Computed values

Calculations on trigonal Be15 Li1 Pd2 (space group No. 156) with r2SCAN meta-GGA yield a net magnetic moment of 0.00 μB/atom. Calculations on MgB2 (space group Cmmm) with r2SCAN meta-GGA yield a net magnetic moment of 0.00 μB/atom. Calculations on cubic N1 O6 Ta1 V2 (space group No. 205) with r2SCAN meta-GGA yield a net magnetic moment of 0.00 μB/atom. Calculations on rhombohedral Ga2 Li4 Zn1 (space group No. 166) with r2SCAN meta-GGA yield a net magnetic moment of 0.00 μB/atom. Calculations on cubic Au2 Si1 (space group No. 225) with DFT (PBEsol) yield a net magnetic moment of 0.00 μB/atom. With r2SCAN meta-GGA, we obtain for monoclinic Hf5 N5 Sc1 (space group No. 12) a net magnetic moment of 0.00 μB/atom. With r2SCAN meta-GGA, we obtain for GaN (gallium nitride) a net magnetic moment of 0.00 μB/atom. With r2SCAN meta-GGA, we obtain for Ba3Ru2O10 (space group P-1) a net magnetic moment of 0.00 μB/atom. Calculations on orthorhombic Al2 Ga1 N3 (space group No. 58) with HSEsol yield a net magnetic moment of 0.00 μB/atom. With DFT (PBEsol), we obtain for orthorhombic B4 La1 W1 (space group No. 55) a net magnetic moment of 0.00 μB/atom. Calculations on tetragonal Ge2 Li2 Sc1 Y1 (space group No. 115) with r2SCAN meta-GGA yield a net magnetic moment of 0.00 μB/atom. Calculations on hexagonal Ga1 N2 Y3 (space group No. 194) with r2SCAN meta-GGA yield a net magnetic moment of 0.00 μB/atom. Calculations on CoNi3Si8 (space group Cmmm) with r2SCAN meta-GGA yield a net magnetic moment of 0.00 μB/atom. Calculations on hexagonal TaP (tantalum phosphide) (space group No. 187) with r2SCAN meta-GGA yield a net magnetic moment of 0.00 μB/atom. With r²SCAN+U, we obtain for monoclinic F6 Mo1 Tl3 (space group No. 14) (remark: the magnetic order is undecided) a net magnetic moment of 0.30 μB/atom. With r2SCAN meta-GGA, we obtain for monoclinic Ga8 Rh1 (space group No. 12) a net magnetic moment of 0.00 μB/atom. With r2SCAN meta-GGA, we obtain for tetragonal Bi2 Mg1 O4 (space group No. 135) a net magnetic moment of 0.00 μB/atom. Calculations on monoclinic Cs2 Ge1 Hg1 Te6 Zn2 (space group No. 15) with r2SCAN meta-GGA yield a net magnetic moment of 0.00 μB/atom. With r2SCAN meta-GGA, we obtain for cubic Hf8 Os7 Re1 (space group No. 221) a net magnetic moment of 0.00 μB/atom. With r²SCAN+rVV10, we obtain for cubic CF4 (carbon tetrafluoride) (space group No. 217) a net magnetic moment of 0.00 μB/atom. With r²SCANh, we obtain for tetragonal Be1 C2 N4 Zn1 (space group No. 122) a net magnetic moment of 0.00 μB/atom. Calculations on orthorhombic Hf1 Si2 Zr1 (space group No. 38) with r2SCAN meta-GGA yield a net magnetic moment of 0.00 μB/atom. With DFT (PBEsol), we obtain for trigonal O6 Pt1 Sb1 Y1 (space group No. 149) a net magnetic moment of 0.00 μB/atom. With r²SCAN+rVV10, we obtain for tetragonal Ca1 Cu2 Si2 (space group No. 139) a net magnetic moment of 0.00 μB/atom.